Q: What does DFT-PBE give for K2TiOS2 (Cmc21) (no spin)?
A: The formation energy per atom is -1.8 eV/atom.

Q: What does r2SCANh give for Ta₂HgBa₃O₉ (P3̄m1)?
A: The formation energy per atom is -2.9 eV/atom.

Q: What does DFT-r2SCAN give for Sc2NiGa8 (P4/mmm)?
A: The formation energy per atom is -0.5 eV/atom.

Q: What does DFT-r2SCAN give for MoK₃F₆ (Fm3̄m)?
A: The formation energy per atom is -2.9 eV/atom.

Q: What does r2SCAN+rVV10 give for Tl₂HgS (R3̄m) (NSP calculation)?
A: The formation energy per atom is -0.3 eV/atom.

Task: estimate the r2SCAN+rVV10 result for Mg(PO₂F₂)₂·2H₂O (P1̄).
Answer: formation energy per atom -2.2 eV/atom

Q: What does DFT-r2SCAN give for Li7Mn4N8 (P3m1)?
A: The formation energy per atom is -0.6 eV/atom.

Task: estimate the DFT-r2SCAN result for half-Heusler BiPdLa.
Answer: formation energy per atom -1.1 eV/atom